r²SCAN run on RbCl3 in R-3m finished: mean electron mass = 1.75 m_e
r2SCAN+rVV10 run on HgHfO3 in R-3c finished: mean electron mass = 0.38 m_e